DFT results

According to r2SCAN+rVV10//rev-vdW-DF2, the reaction Al(CH3CH(CH2)CH3)2(dmap)* → Al(CH3CH(CH2)CH3)(dmap)* + CH3CH(CH2)CH3* on Al-terminated NiAl(100) (dmap: 1-dimethylamino-2-propoxide) (remark: this method puts whole depositions too far uphill) has a reaction energy relative to isolated adsorbed species, without coadsorbate interactions of -0.66 eV.

According to rev-vdW-DF2, the reaction Co(acac)2* → Co(acac)* + acac* on Al/Co-terminated CoAl(110) (acac: acetylacetonate) (remark: this method puts whole depositions too far uphill; the program warned about an electronic state) has a reaction energy relative to isolated adsorbed species, without coadsorbate interactions of -0.27 eV.

According to optB88-vdW//rev-vdW-DF2, SiH2I2* → SiHI2* + H* on the Si-terminated Mo3Si(110) surface with 3.7 PF3/nm² preadsorbed (cell cross-section 1.35 nm^2) (remark: not checked against measurements; the layer rearranges into a higher form than its reference, and a lower one may exist; an adsorbed state may be short-lived) has a reaction energy relative to isolated adsorbed species, without coadsorbate interactions of -0.41 eV.

According to r2SCAN+rVV10, the etch step (*Ge)GeCl3 → *GeCl + GeCl2(g) (GeCl2 leaving) on H/Ge(111) at a coverage of one H on every top-layer Ge atom (supercell cross-section 1.25 nm²) (remark: not checked against measurements) has a ΔE_rxn to the adsorbed (pre-desorption) products of 0.60 eV.